First-principles data

With harmonic transition-state theory on r²SCAN+rVV10//rev-vdW-DF2, we obtain for MoOCl4(a) → MoOCl3(a) + Cl(a) on the Mo(110) surface with a preadsorbed oxygen density of 5.3 atoms/nm² (surface cell area 1.12 nm²) (remark: the same calculation in rev-vdW-DF2 missed its lab check on clean surfaces' barriers; the layer rearranges into a higher form than its reference, and a lower one may exist) a log10 of the unblocked reaction probability per gas-surface encounter at 300 °C (no blocking by the layer) of 0.0.
With HSE06, we obtain for an O vacancy (charge +1; the missing O was bonded to 2 In and 1 Zn; nearest metals Zn at 1.9 Å, In at 2.2 Å, In at 2.5 Å, Zn at 2.8 Å and Zn at 3.1 Å) in amorphous InGaZnO4 cooled from the melt at 270 K/ps (remark: not checked against measurements; a learned potential made the glass) an energy with respect to the mean of the two adjacent charge states (positive means this state is never stable) of 0.98 eV.